Computed values

[r²SCAN] K2NaScF6 (I4/m): in-plane (ab) hole effective mass = 9.7 m₀, hole effective mass along the c axis = 4.8 m₀
[r²SCAN] K₂RaNb₂O₇ (I4/mmm): in-plane (ab) hole effective mass = 1.5 m₀
[r2SCAN+rVV10] Mn(NH2)2F2 (C2/m): hole eff. mass (b direction) = 0.47 m₀, hole mass 4° off the c-axis = 14 m₀, m* of holes at 4° from the normal to (100) = 40 m₀
[r2SCAN+rVV10] C36H34O2 (P-1): hole eff. mass (b direction) = 3.0 m₀, m* of holes at 5° from the normal to (100) = 12 m₀
[r2SCAN+U] K3WF8 (Cmc21): hole eff. mass (b direction) = 44 m₀
[r2SCAN+rVV10] RaSr₂Bi₂ (P-3m1): in-plane (ab) hole effective mass = 2.2 m₀, hole effective mass along the c axis = 0.53 m₀
[r²SCAN] Ra₃Sc₂AmO₉ (P-3m1): in-plane (ab) hole effective mass = 2.3 m₀, hole effective mass along the c axis = 6.7 m₀
[r²SCAN] PrCrO₄Cl (C2/m): hole effective mass along the c axis = 0.58 m₀
[r²SCAN] K3AuO2 (P42/mnm): in-plane (ab) hole effective mass = 6.2 m₀, hole effective mass along the c axis = 24 m₀
[r²SCAN] SrCa(CO₃)₂ (Pmc2₁): effective mass of holes in the a direction = 2.0 m₀, hole eff. mass (b direction) = 10 m₀, hole effective mass along the c axis = 18 m₀
[r2SCAN+rVV10] C10H12BN3O2 (Pc): hole eff. mass (b direction) = 6.5 m₀, mh* (6° from a) = 8.7 m₀, mh at 6° to the (001) plane normal = 32 m₀
[r2SCAN+rVV10] K2SrHgCl6 (R3): in-plane (ab) hole effective mass = 3.5 m₀, hole effective mass along the c axis = 2.8 m₀
[r²SCAN] GdAgSeS (P2₁): hole eff. mass (b direction) = 0.55 m₀, m* of holes at 20° from the normal to (100) = 0.64 m₀, hole eff. mass (12° from [10−1]) = 0.79 m₀
[r2SCAN+U+rVV10] Na2VBr4 (Cmmm): hole effective mass along the c axis = 3.5 m₀, hole eff. mass (b direction) = 4.0 m₀, effective mass of holes in the a direction = 6.0 m₀
[r²SCAN] CaFe₃N₃ (P2₁/m): hole eff. mass (b direction) = 0.83 m₀, hole eff. mass (7° from [101]) = 3.0 m₀, hole eff. mass (7° from [10−1]) = 20 m₀
[r2SCAN+rVV10] Rb₂LaPuTe₄ (P2/m): hole eff. mass (b direction) = 0.22 m₀, mh* (7° from a) = 0.90 m₀, mh at 7° to the (001) plane normal = 3.7 m₀
[r²SCAN] Fr₂Ga₂Sb₂O₇ (P-3m1): in-plane (ab) hole effective mass = 12 m₀, hole effective mass along the c axis = 29 m₀
[r2SCAN+U] Mn₄SiO₇ (P6₃): in-plane (ab) hole effective mass = 8.0 m₀, hole effective mass along the c axis = 5.0 m₀
[r2SCAN+U+rVV10] LiFe₃Cl₈ (C2/m): effective mass of holes in the a direction = 2.7 m₀, hole eff. mass (b direction) = 7.8 m₀
[r2SCAN+rVV10] InSn₃Cl₇ (C2/m): hole eff. mass (3° from [101]) = 0.73 m₀, hole eff. mass (b direction) = 1.5 m₀, hole eff. mass (12° from [10−1]) = 5.7 m₀
[r2SCAN+rVV10] K₂LaCl₅ (Pnma): effective mass of holes in the a direction = 1.4 m₀, hole eff. mass (b direction) = 45 m₀, hole effective mass along the c axis = 46 m₀
[r²SCAN] K₂Ni₃S₄ (Fmmm): hole eff. mass (b direction) = 1.6 m₀, effective mass of holes in the a direction = 1.6 m₀
[r2SCAN+rVV10] Ba₃Ta₂S₈ (R-3m): in-plane (ab) hole effective mass = 0.59 m₀, hole effective mass along the c axis = 44 m₀
[r²SCAN] CdP₂ (cadmium diphosphide) (I4₁22): in-plane (ab) hole effective mass = 0.72 m₀, hole effective mass along the c axis = 0.38 m₀